First-principles data

interstitial H near the interface of SiO2 on Si(001) under 1.5% biaxial tension (5.5 Å into the amorphous SiO2 from interface 1, bonded to 1 O at charge +1, bonded to 1 Si at charge -1) was studied in r²SCAN (remark: one site in one model; one charge is only metastable; the same calculation in HSE06 missed its lab check), where its thermodynamic transition level ε(+1/0) relative to the Si valence band maximum equals 1.13 eV and its thermodynamic transition level ε(0/-1) relative to the Si valence band maximum equals -0.16 eV.

The mean line of the regular Hf atoms inside the amorphous HfO2 in a stack of amorphous InGaZn4O7 capped with amorphous HfO2 was studied in r²SCAN ΔSCF on HSE06 geometries (remark: one small model of the interface), where its Hf 4f core-level shift vs. HfF4 gas (solid BE from the a-InGaZn4O7 VBM, gas BE from the vacuum level) equals -10.72 eV.

polar o-Hf0.5Zr0.5O2 with 6.25% of the cations replaced by Ce (biaxially strained (-3%) (001) film, single Hf15Zr15Ce2O64 SQS, coherent polarization reversal by exchange of the polar and nonpolar spacer layers) was studied in r²SCAN (remark: the same calculation in r2SCAN+rVV10 missed its lab check; real films switch at far lower fields), where its homogeneous-switching coercive field from the path's steepest slope, forward equals 13.2 MV/cm and its intrinsic coercive field from max. dE/dP along the path, backward switching equals 13.1 MV/cm.

Re_Ga in IGZO in P2/m (ordered cations, ground-state configuration in each charge state) was studied in r²SCAN (remark: one charge would lose its carrier to a band; not checked against measurements), where its (3+/4+) defect level above the top of the valence band equals -0.19 eV, its pressure derivative of the (+4/+3) level position above the valence-band maximum equals -43 meV/GPa and its linear pressure coefficient of E_CBM − ε(+4/+3) equals 63 meV/GPa.

Within r²SCAN+rVV10, Pca2₁ ZrO2 with 12.5% La on cation sites and compensating vacancies on 3.12% of O sites, dopants filling adjacent cation planes perpendicular to the b axis in turn (unstrained Zr28La4O62 supercell) is found to have an effective coordination number around La of 6.9, a mean interatomic distance from La to its bonded neighbors of 2.401 Å, an effective coordination number around Zr of 6.5, a mean interatomic distance from Zr to its bonded neighbors of 2.144 Å, an effective coordination number around O of 3.3 and a mean interatomic distance from O to its bonded neighbors of 2.159 Å.

The initial uptake of bis(2,4-dimethylpentadienyl)ruthenium after the inhibitor (dimethylamino)trimethylsilane (100 Pa; a layer with a one-molecule gap in each cell wherever it stays) on clean ruthenium (0001) versus OH-terminated amorphous SiO2 (4.1 OH/nm²) (precursor partial pressure 10 Pa) was studied in transition-state theory on r²SCAN+rVV10 (no better than guessing on published processes) (remark: this method missed its lab check on sticking probabilities; first steps on ideal surfaces, not a film's selectivity; one patch of a glass that a learned potential made; the slab has a lower form; this approach missed its lab check on selectivity; uptake on Ru(0001) may be too high; uptake on SiO2 may be too high), where its log10 of the ratio of the uptake rate on Ru(0001) to that on SiO2 at 150 °C equals 13.5 and its log10 of the ratio of the uptake rate on Ru(0001) to that on SiO2 at 250 °C equals 11.9.

Within r²SCAN ΔSCF on r²SCAN+rVV10 geometries, an S atom (bonded to 2 C, and to Rh of the surface) of intact adsorbed thiophene on clean Rh(111) surface (adsorbate coverage of 1.01 per nm²) (remark: its lab check passed, but had no case like this; at best metastable, as a reacted form is lower) is found to have a S 2p3/2 binding energy (referenced to the Fermi level, calibrated to one measured line) of 163.58 eV.

wurtzite AlN with Mg on 16.7% of the cation sites and Hf on 16.7% of the cation sites ((0001) film at -2% biaxial strain, one quasi-random Al32Mg8Hf8N48 cell, single domain) was studied in PBEsol (remark: the same calculation in r2SCAN+rVV10 missed its lab check), where its d33,f along the film normal equals 6.89 pm/V.